crystal; case; functional; remark; C_Q (e²qQ/h) of ⁷¹Ga [MHz]; η (EFG)
a-InGaZnO4; "Ga atom (bonded to 4 O; 3.02 Å from the defect) at an O vacancy holding one H (charge -1; as H on metal; the missing O was bonded to 1 Ga and 2 Zn; nearest metals Zn at 1.9 Å, Ga at 2.0 Å, Zn at 2.1 Å, Ga at 2.6 Å and Zn at 2.9 Å)"; r2SCAN; "such values missed their lab check; a learned potential made the glass; metals trap two of the electrons, and in HSE06 such forms are almost never as stable as charge +1; includes a lasting rearrangement of the glass"; -17.0; 0.79